vdW-DF3-opt1 predicts that Nb3Se [Pm-3n] has a density of states within about 0.4 eV of the Fermi energy of 0.584 states/eV per atom and a highest Gamma-point phonon wavenumber of the calculated cell of 279.1 cm⁻¹. SOGGA gives NbPd2 [Fmmm] a density of states within about 0.4 eV of the Fermi energy of 0.657 states/eV per atom. SOGGA11 predicts that Y2ScPt6Pd3 [C2/m] (+1.5% biaxial strain in the (010) plane) has a density of states within about 0.4 eV of the Fermi energy of 0.707 states/eV per atom, a strain-induced change in total energy of 6.139 meV/atom and a half-trace of the in-plane stress tensor (compression negative) of 4.065 GPa. DFT-LDA predicts that Ge2Si3C2 [R3m] (at 6 GPa) has a density of states within about 0.4 eV of the Fermi energy of 0.151 states/eV per atom. r2SCAN meta-GGA predicts that In5AlN3P3 [P3m1] (+3.6% shear strain between [0001] and [1-100]) has a density of states within about 0.4 eV of the Fermi energy of 0.053 states/eV per atom, a strain-induced change in total energy of 2.553 meV/atom and a tangential stress of 1.168 GPa. r2SCAN meta-GGA predicts that Fe2CuPt [P4/mmm] has a density of states within about 0.4 eV of the Fermi energy of 0.515 states/eV per atom, a spin polarization ratio near the Fermi energy of -59.50 %, a highest Gamma-point phonon wavenumber of the calculated cell of 266.0 cm⁻¹ and a maximum atom-resolved spin moment of 3.109 μB. OFR2 predicts that V9TiRe2 [Cmmm] has a density of states within about 0.4 eV of the Fermi energy of 1.259 states/eV per atom. DFT-LDA predicts that CaIn2Sb [C2/m] has a density of states within about 0.4 eV of the Fermi energy of 0.423 states/eV per atom. LAK gives WSi2 (tungsten disilicide) [Fddd] a density of states within about 0.4 eV of the Fermi energy of 0.268 states/eV per atom. DFT-LDA predicts that Rh3Pt3Au2Zn4 [I4/mmm] has a density of states within about 0.4 eV of the Fermi energy of 0.728 states/eV per atom. HSE06 hybrid DFT predicts that Cu3Rh [Immm] has a density of states within about 0.4 eV of the Fermi energy of 0.402 states/eV per atom. sX-LDA predicts that TlBi [P4/mmm] has a density of states within about 0.4 eV of the Fermi energy of 0.456 states/eV per atom. HSE06 hybrid DFT gives Mn3AgAs [P-4m2] (remark: doubtful: it relaxed to a cell whose proportions differ from the given one's by over 8%) a density of states within about 0.4 eV of the Fermi energy of 0.339 states/eV per atom and a maximum atom-resolved spin moment of 4.602 μB. v2-sregTM gives ordered Sr0.25Ca0.75NiC [I-42m] a density of states within about 0.4 eV of the Fermi energy of 0.431 states/eV per atom. optB86b-vdW gives Ru2NiAl3 [P4/mmm] a density of states within about 0.4 eV of the Fermi energy of 0.581 states/eV per atom. r2SCAN meta-GGA gives ordered Sc2Hf0.5Ti0.5In3 [I4/mmm] (remark: doubtful: two programs disagree under PBEsol) a density of states within about 0.4 eV of the Fermi energy of 0.580 states/eV per atom and a maximum atom-resolved spin moment of 0.934 μB. GGA-PBEsol gives Ru2Rh4In5Ga [I4mm] (+1% uniaxial strain along [110]) a density of states within about 0.4 eV of the Fermi energy of 0.430 states/eV per atom, a strain-induced change in total energy of 0.704 meV/atom and a uniaxial normal stress (compression negative) of 1.452 GPa. r²SCAN+rVV10 predicts that Ti3GaC [Pm-3m] has a density of states within about 0.4 eV of the Fermi energy of 0.633 states/eV per atom. DFT-LDA gives ordered In0.5Al0.5Te [C2/m] a density of states within about 0.4 eV of the Fermi energy of 0.318 states/eV per atom. HSE06 hybrid DFT predicts that ScPdNi4 [F-43m] has a density of states within about 0.4 eV of the Fermi energy of 0.698 states/eV per atom. DFT-LDA predicts that HfNb3S8 [C2/m] has a density of states within about 0.4 eV of the Fermi energy of 0.469 states/eV per atom. DFT-LDA predicts that Zn4TeSeCl4 [C2/m] has a density of states within about 0.4 eV of the Fermi energy of 0.094 states/eV per atom. BLYP predicts that WPt4Pd [Pmmm] has a density of states within about 0.4 eV of the Fermi energy of 0.881 states/eV per atom. vdW-DF-cx predicts that La2AsBr2 [C2/m] has a density of states within about 0.4 eV of the Fermi energy of 0.329 states/eV per atom.